DFT results

## HfTe<sub>4</sub>W, nanosheet
GGA-PBE results
mean distance to the closest neighbouring atom: 2.792 angstrom
separation of the outermost nuclei along the surface normal: 4.185 angstrom
lattice constant a: 3.523 angstrom
unit-cell parameter b: 6.750 angstrom
average of the 8 shortest interatomic distances from the Hf site: 2.959 angstrom

## RbKBrI [P4/mmm], +3.6% biaxial strain in the (001) plane, other dimensions held
GGA-PBE results
mean distance to the closest neighbouring atom: 3.605 angstrom
shortest Br–neighbor distance in the first coordination shell: 3.605 angstrom
distance from Br to its farthest first-shell neighbor: 3.671 angstrom

## PbCdS2 [R-3m], on the lattice of PbCdSe2
GGA-PBEsol results
mean distance to the closest neighbouring atom: 2.887 angstrom
average of the 6 shortest interatomic distances from the S site: 2.937 angstrom

## CCd<sub>3</sub>S [Pmmm], at the lattice parameters of Cd<sub>3</sub>CSe
GGA-PBE results
mean distance to the closest neighbouring atom: 2.402 angstrom
average of the 4 shortest interatomic distances from the S site: 2.712 angstrom

## S<sub>4</sub>TaW, nanosheet, in-plane ε<sub>xx</sub> = ε<sub>yy</sub> = +3%
GGA-PBE results
mean distance to the closest neighbouring atom: 2.458 angstrom
separation of the outermost nuclei along the surface normal: 3.075 angstrom
shortest Ta–neighbor distance in the first coordination shell: 2.483 angstrom
distance from Ta to its farthest first-shell neighbor: 2.510 angstrom

## Ba3MgNb2O9 [P-3m1], -3.6% uniaxial strain along [0001], other dimensions held
r²SCAN results
mean distance to the closest neighbouring atom: 2.139 angstrom
shortest Nb–neighbor distance in the first coordination shell: 1.915 angstrom
distance from Nb to its farthest first-shell neighbor: 2.075 angstrom

## ordered Sn<sub>0.5</sub>Ge<sub>0.5</sub>O [P4/nmm], (001)-plane biaxial strain: +1.5%, cell clamped out of plane
rVV10 results
mean distance to the closest neighbouring atom: 2.203 angstrom
shortest Sn–neighbor distance in the first coordination shell: 2.256 angstrom
distance from Sn to its farthest first-shell neighbor: 2.256 angstrom

## wurtzite gallium mononitride, (11-20)-plane biaxial strain: +2.4%, cell clamped out of plane
GGA-PBEsol results
mean distance to the closest neighbouring atom: 1.971 angstrom
shortest N–neighbor distance in the first coordination shell: 1.971 angstrom
distance from N to its farthest first-shell neighbor: 1.992 angstrom

## ScAgSe2 [P212121], on the lattice of LuAgSe2
r²SCAN results
mean distance to the closest neighbouring atom: 2.735 angstrom
average of the 6 shortest interatomic distances from the Sc site: 2.792 angstrom

## ordered Sn<sub>0.125</sub>Si<sub>0.375</sub>Ge<sub>0.5</sub> [R3m], (0001)-plane biaxial strain: -2.25%, cell clamped out of plane
GGA-PBE results
mean distance to the closest neighbouring atom: 2.422 angstrom
shortest Sn–neighbor distance in the first coordination shell: 2.546 angstrom
distance from Sn to its farthest first-shell neighbor: 2.650 angstrom

## CoFe<sub>2</sub>Pt [Pmmm], at the lattice parameters of Fe<sub>2</sub>PtPd
GGA-PBEsol results
mean distance to the closest neighbouring atom: 2.582 angstrom
average of the 12 shortest interatomic distances from the Co site: 2.634 angstrom

## Ca2Ag2CTe [P-6m2], on the lattice of Sr2Ag2CTe
GGA-PBEsol results
mean distance to the closest neighbouring atom: 2.711 angstrom
average of the 13 shortest interatomic distances from the Ca site: 3.333 angstrom

## AsCo<sub>2</sub>S<sub>2</sub>Sb [P2<sub>1</sub>], (001)-plane biaxial strain: +1.6%, cell clamped out of plane
GGA-PBE results
mean distance to the closest neighbouring atom: 2.358 angstrom
shortest As–neighbor distance in the first coordination shell: 2.401 angstrom
distance from As to its farthest first-shell neighbor: 2.444 angstrom

## TlIn2 [P6/mmm], on the lattice of TlBi2
GGA-PBEsol results
mean distance to the closest neighbouring atom: 3.282 angstrom
average of the 11 shortest interatomic distances from the In site: 3.486 angstrom

## Pd3Mg3Al2 [Pmm2], on the lattice of Pd3Cd3Al2
GGA-PBE results
mean distance to the closest neighbouring atom: 2.794 angstrom
average of the 12 shortest interatomic distances from the Mg site: 2.916 angstrom

## GeZr2TiO8 [C222], on the lattice of HfZr2TiO8
GGA-PBEsol results
mean distance to the closest neighbouring atom: 1.985 angstrom
average of the 6 shortest interatomic distances from the Ge site: 1.972 angstrom